Computed values

- AlIn₄GaTe₃Se₃, atomically thin sheet, biaxial in-plane strain ε = -0.75%: r2SCAN meta-GGA (remark: doubtful) IP 5.74 eV
- ordered WSe₁.₅S₀.₅, atomically thin sheet, biaxial in-plane strain ε = +2%: GGA-PBE (remark: doubtful) IP 5.44 eV
- ordered In₀.₇₅Ga₀.₂₅Te, atomically thin sheet: DFT-LDA IP 5.62 eV
- As₄Se₄BrClI₂, atomically thin sheet, uniaxial strain of +0.75% parallel to the shortest primitive vector: GGA-PBEsol IP 5.37 eV